DFT results

Within AM05, orthorhombic Rh2MoWO10 in Pmm2 (remark: doubtful: it includes the strain energy of another functional's geometry) is found to have an alloy formation enthalpy from the Pmma parent compounds RhMoO5 and RhWO5 of -1.116 meV per atom.